First-principles data

| Compound | Space group | Theory | Remark | Result |
|---|---|---|---|---|
| HoRb3Sm2Te6 | C2/m, monoclinic | r2SCAN+rVV10 shifted to the HSE06 gap | 4f levels left out | calculated onset energy in excess of the band gap E_g 0.87 eV; threshold energy for direct absorption of 10 per micrometer 2.87 eV; direct contribution to the absorption coefficient at 589 nm 0.00 per μm; ideal solar cell efficiency for a 0.5 μm thick absorber with direct absorption only 4.8 % |
| AlHoPd | Pnma, orthorhombic | DFT (r2SCAN) | - | bulk elastic modulus 107 GPa |
| CaYSn6 | P4/mmm | DFT (r2SCAN) | - | density of states at the Fermi energy including spin-orbit interaction 0.41 per eV per atom |
| GdHO | F-43m | DFT (r2SCAN) | - | first-order pressure coefficient of the electronic gap 2.0 meV/GPa; calculated band gap volume deformation potential -0.25 eV; calculated direct-gap volume deformation potential a_V -0.44 eV; fractional change in magnetic moment per fractional change in volume 0.02; inverse volume compressibility 128 GPa |
| BrGa3I2 | Cmcm, orthorhombic | r2SCAN+rVV10 | - | average net Bader charge per Ga atom 0.50 e; average net Bader charge per I atom -0.46 e; average net Bader charge per Br atom -0.57 e |
| Cr2O8RbSc | P-3m1, trigonal | r2SCAN shifted to the HSE06 gap | - | static refractive index n(0) 1.95; optical permittivity ε_opt 3.80; refractive index n (λ = 589 nm) 2.03; birefringence Δn at long wavelengths 0.017; birefringence (λ = 589 nm) 0.009; Abbe number 15 |
| C8H16N4O2 | P21/c | r2SCAN+rVV10 | - | effective mass of electrons 1.00 m0 |
| C2CsCu | P4_2/mmc, tetragonal | DFT (r2SCAN) | - | first-order pressure coefficient of the electronic gap -94.1 meV/GPa; calculated band gap volume deformation potential 1.80 eV; calculated direct-gap volume deformation potential a_V 1.80 eV; inverse volume compressibility 19.2 GPa |